Computed values

According to RPA@PBEsol, Ni$_{5}$PdFe$_{2}$ (I4/mmm, #139) (remark: doubtful: it includes the strain energy of another functional's geometry) has a mixing energy relative to Ni$_{3}$Fe and Pd$_{3}$Fe in the Pm$\bar{3}$m structure of -6.006 meV/atom.